DFT results

[r²SCAN+rVV10] initially bare Rh(100), after adsorbing 7.0 I per nm², 1.15 nm² cell (remark: from a provisional projection; its electronic state is in doubt; r2SCAN+rVV10's magnetism here may be an artefact): mean I-Rh ICOHP for added I bonded to 4 Rh = -1.51 eV, mean iodine–rhodium bond order (ICOBI) for added iodine bound to 4 Rh = 0.23